{"formula": "kesterite CZGeS", "sg": "I-4, No. 82", "case": "(110) in-plane biaxial strain of +1.5%", "xc": "DFT (r2SCAN)", "energy difference ΔE with respect to the unstrained lattice [meV/atom]": 4.021, "avg. in-plane stress (+ = tension) [GPa]": 2.291}